Computed values

Compound	Symmetry	System	Theory	Remark	Result
Ag<sub>4</sub>Ta<sub>3</sub>Sc	I4mm	-	DFT (PBEsol)	-	lowest optical phonon frequency at Γ (imaginary shown as negative) 65.54 cm-1
Mg3SnTe4	R-3m	-	DFT (PBEsol)	-	lowest optical phonon frequency at Γ (imaginary shown as negative) 49.54 cm-1
InGa2AsSb2	P3m1	-1.2% biaxial strain in the (0001) plane	SevenNet-0 (machine-learned potential)	-	atomic volume 29.6 Å^3/atom
InAlB2P4	Pmm2	at 7.5 GPa	DFT (r2SCAN)	-	lowest optical phonon frequency at Γ (imaginary shown as negative) 84.67 cm-1
AgNi<sub>2</sub>Fe	R-3m	-	DFT (r2SCAN)	-	atomic volume 12.7 Å^3/atom
Pt<sub>4</sub>Ir	I4/m	+2% uniaxial strain along [110], other dimensions held	DFT (r2SCAN)	without LO-TO splitting	top zone-centre optical mode 168 cm-1
CdMgSSe	P3m1	at 1.5 GPa	DFT (PBEsol)	-	m<sub>h</sub>* (harmonic average over directions) 0.505 m_e
zinc blende cadmium(II) selenide	F-43m	-3% uniaxial strain along [110]	PBE0	-	lowest optical phonon frequency at Γ (imaginary shown as negative) 163.9 cm-1
Al<sub>2</sub>NiAgTi<sub>2</sub>	P-6m2	-	WC	-	calculated band gap 0.00 eV
Al<sub>2</sub>In<sub>2</sub>Sc<sub>3</sub>N<sub>7</sub>	R-3m	+2% biaxial strain in the (0001) plane	DFT (r2SCAN)	-	atomic volume 11.2 Å^3/atom
Al<sub>3</sub>In<sub>2</sub>As<sub>2</sub>Sb<sub>3</sub>	R3m	-4.5% biaxial strain in the (0001) plane, other dimensions held	evGW@r2SCAN	-	calculated band gap 1.56 eV
HRhS<sub>2</sub>	Pmn2<sub>1</sub>	+1% biaxial strain in the (010) plane	PET-OMAD-S+D3(BJ) (machine-learned potential)	-	E(ε) − E(0) 1.638 meV/atom; mean biaxial stress (tension positive) 1.734 GPa